* normal spinel Al2MgO4: r2SCAN aa component of the lattice thermal conductivity tensor at 300 K (BTE with r2SCAN force constants) 35.76 W/mK, lattice thermal conductivity along the b axis at 300 K (BTE, r2SCAN) 35.76 W/mK, phonon thermal conductivity along the c axis at 300 K from r2SCAN Boltzmann transport calculations 35.76 W/mK, thermal-conductivity-weighted median phonon mean free path at 300 K from r2SCAN BTE calculations 87.1 nm, average lattice thermal conductivity κ_L at 300 K without isotope scattering (Boltzmann transport equation, r2SCAN) 36.21 W/mK, four-phonon contribution to the total scattering rate of heat-carrying phonons at 300 K (BTE, r2SCAN) 2.7 % [experiment: thermal conductivity 0.15 W/(cm K) (spinel, single crystal, 298 K), thermal conductivity 14.6 W/(m K) (spinel, 298 K)]
* HfSnO4 in P2/c: r2SCAN elastic modulus 231 GPa
* IrWB4 in P-6m2: r2SCAN modulus of rigidity 192 GPa, elastic modulus 479 GPa
* BiLi2SbSe4 in P2/m: r2SCAN+rVV10 formation enthalpy -0.77 eV atom⁻¹